Computed values

AsGeIrKPt (space group No. 44) | DFT-r2SCAN | magnetic moment 0.00 μB/atom
AlC2LiSi (space group No. 14) | DFT-r2SCAN | magnetic moment 0.00 μB/atom
Ta5W4C10 (space group P-1) | DFT-r2SCAN | magnetic moment 0.00 μB/atom
CrK4MgMo2O12 (space group No. 147) | DFT-r2SCAN | magnetic moment 0.00 μB/atom
BFeNi (space group No. 127) | DFT-r2SCAN | magnetic moment 0.89 μB/atom
Al2Ni4O25Ti9 (space group No. 4) | r2SCAN+U | magnetic moment 0.00 μB/atom
Al4Zr5 (space group No. 193) | DFT-r2SCAN | magnetic moment 0.00 μB/atom
KBa2MgMn4As5 (space group P4mm) | r2SCAN+rVV10 | magnetic moment 0.00 μB/atom
La2LiNiO6 (space group No. 148) | DFT-r2SCAN | magnetic moment 0.10 μB/atom
MgSiSr (space group No. 129) | DFT-r2SCAN | magnetic moment 0.00 μB/atom
Pt3Te2 (space group R-3m) | r2SCAN+rVV10 | magnetic moment 0.00 μB/atom
B2Cd2CuF14 (space group No. 2) | HSEsol (remark: the magnetic order is undecided) | magnetic moment 0.00 μB/atom
Rb3Mg2ZnAs3 (space group Cmcm) | HSE06+D3 | magnetic moment 0.00 μB/atom
Ca7CuF48Mg16 (space group No. 12) | r2SCAN0 (remark: the magnetic order is undecided) | magnetic moment 0.01 μB/atom
YBiSc2(BO3)4 (space group P1) | DFT-r2SCAN | magnetic moment 0.00 μB/atom
CsCu5P2Pd (space group No. 123) | DFT-r2SCAN | magnetic moment 0.00 μB/atom
Mn4Pd (space group No. 71) | DFT-r2SCAN | magnetic moment 0.00 μB/atom
BiCaPt (space group No. 216) | r2SCAN+rVV10 | magnetic moment 0.00 μB/atom
dicobalt phosphide (space group No. 225) | DFT-r2SCAN | magnetic moment 0.00 μB/atom
RbYP4O12 (space group P21/c) | DFT-r2SCAN | magnetic moment 0.00 μB/atom
Nb3Ga2 (space group P4/mbm) | DFT-r2SCAN | magnetic moment 0.00 μB/atom
AsIn2Se (space group No. 123) | DFT-r2SCAN | magnetic moment 0.00 μB/atom
CuO6Sc3 (space group No. 146) | DFT-r2SCAN (remark: the magnetic order is undecided) | magnetic moment 0.20 μB/atom
Nb5O4 (space group No. 87) | DFT-PBEsol | magnetic moment 0.00 μB/atom